r2SCAN+rVV10 gives a Cl atom (bonded to 3 Pd of the surface) of reacted SiCl4 (split into Cl3Si (on Pd) and Cl (on Pd)) on bare Pd(111) slab (surface coverage 0.95 nm⁻²) (remark: other products may be lower) a shortest Cl(adsorbate)–Pd(surface) bond length of 2.42 Å, a d_max(Cl–Pd) to the surface of 2.43 Å and a height relative to the topmost heavy atom of the surface before adsorption of 1.8 Å.